DFT results

According to HSE06 on r²SCAN geometries, an O atom (bonded to 2 Ga and 1 Zn; 3.03 Å from the defect) at interstitial H (charge -1; as H on metal; nearest metals In at 1.7 Å, Ga at 2.8 Å, Ga at 3.5 Å and Zn at 3.7 Å) in a-InGaZnO4 (low density, 4.75 g/cc) (remark: such values missed their lab check; a learned potential made the glass; usually not the lowest form at this charge) has a C_Q(¹⁷O) of 6.10 MHz.

According to r²SCAN+rVV10, the reaction O-H* + Mo(C6H6)2 → O-Mo(C6H6)(C6H6·H)* at a full inhibitor layer of bis(dimethylamino)dimethylsilane (bound by SiMe2(NMe2)2 + H* → SiC4H12N* + C2H7N; 2.1 per nm²), less one molecule per cell, on amorphous SiO2 with 4.1 OH/nm² (1.45 nm² cell) (remark: not checked against measurements; a structure isn't fully relaxed; one patch of a glass that a learned potential made; the reference layer relaxed to a lower form; the slab has a lower form) has an energy change of reaction from isolated reactants to adsorbed products of -0.37 eV.